DFT results

| Crystal | Space group | System | Theory | Remark | Result |
|---|---|---|---|---|---|
| added Nb atom in a-TiB<sub>2</sub> | - | initial guess: largest voids, structure relaxed, mean across sites | r²SCAN | a learned potential made the glass | Bader charge of Nb (at the easiest hop's saddle) 0.88 e; Bader volume of Nb (at the easiest hop's saddle) 15.6 Å³; magnetic moment of Nb (at the easiest hop's saddle) 0 μB; distance from Nb to its nearest atom (at the easiest hop's saddle) 2.23 Å |
| monoclinic HfO2 | P21/c | Lu on Hf's site next to Nb on Hf's site, charge 0, atom: Nb with 7 O at 1.89 to 2.25 Å, part of the defect | r²SCAN | - | Bader charge of Nb (ground state) 2.83 e |
| m-ZrO<sub>2</sub> | - | carbon-niobium pair (C<sub>O</sub>–Nb<sub>Zr</sub>), charge +3, on the O site with 3 Zr at 2.05 to 2.16 Å, atom: Nb with 6 O at 1.96 to 2.29 Å and 1 C at 2.03 Å, part of the defect | r²SCAN | - | Bader charge of Nb (ground state) 2.54 e |